Crystal; System; Functional; Remark; O 1s BE (vs. E_vac of the adsorbate-free surface, one-point calibration to experiment) [eV]; ΔBE(O 1s) vs. the substrate peak [eV]
α-cristobalite SiO2(101) surface with 4.9 single silanol groups per nm²; "O atom (in C2H6AlO3; bonded to O and C; accepting an H bond from O) of the adsorbed product of the step O-AlMe2* + O3 → O-AlMe(CH2-OOOH)* (earlier: AlMe3 monomer binds at O-H and loses Me as CH4), coverage = 0.61/nm2"; PBEsol ΔSCF on r2SCAN+rVV10 geometries; "its lab check passed, but had no case like this; the product may have lower forms"; 539.23; 1.29